compound, symmetry, system, method, remark, result
Mg2VO3, C2/m, "neutral Mg-on-V antisite, 48-atom cell", HSE06 hybrid DFT, "doubtful: the run may have ended in a false, metastable or unconverged electronic or spin state", theoretical width of the largest electronic gap close to EF 1.841 eV; theoretical energy gap between occupied and unoccupied states 1.841 eV; total spin magnetic moment of the cell 1 Bohr magnetons
BaYb₂NiO₅, "Immm, No. 71", -, v2-sregTM, 4f moments left out, net magnetic moment μ 0.2 Bohr magnetons per atom
Y6Ge2Se3S, P-1, "neutral Y vacancy (next to 3 Ge and 3 Se), 36-atom cell", r2SCAN meta-GGA, -, "near-Fermi-level density of states (DOS, window half-width ≈ 0.4 eV) 0.240 states/eV per atom"
ScNiP, Pnma, "(001) surface, 14.0 Å film", DFT (PBEsol), -, surface energy γ 2.2 J m⁻²
Mg₂Rh₂Zn, "P4/mbm, No. 127", "(101)-oriented surface, d_slab = 13.2 Å", r2SCAN meta-GGA, -, work function φ 3.9 eV
TiCo₂Sn, "P4/mmm, No. 123", "(110)-oriented surface, d_slab = 8.7 Å", DFT-LDA, doubtful: it includes the strain energy of another functional's geometry, surface energy γ 1.4 J m⁻²
InAlN2, Pmm2, "Sc substituting for In (site 1 of 2), 1 in 12", PET-OMat-S (machine-learned potential), -, energy of substitution -3.6 eV
AgPbBr₃, "Pm, No. 6", "neutral Br vacancy (site 1 of 3), 35-atom supercell", r2SCAN meta-GGA, -, average outward displacement of the defect's nearest neighbors 0.886 Å; displacement d_max of the most displaced host atom 0.887 Å
CaNiSi₃, "I4mm, No. 107", "neutral Si vacancy (4-fold site), 25-atom supercell", v2-sregTM, -, "near-Fermi-level density of states (DOS, window half-width ≈ 0.4 eV) 0.329 states/eV per atom"
Ca₃Mg₂Ga₄, "C2/m, No. 12", "neutral interstitial H, 27-atom supercell", HISS, -, "near-Fermi-level density of states (DOS, window half-width ≈ 0.4 eV) 0.317 states/eV per atom"
KAg₃ZrSe₄, "P-43m, No. 215", -, HSE06 hybrid DFT, -, theoretical bandgap energy 2.1 eV
LaZrSbO₆, "P312, No. 149", -, MACE-MPA-0 (machine-learned potential), -, V/N 15 Å³/atom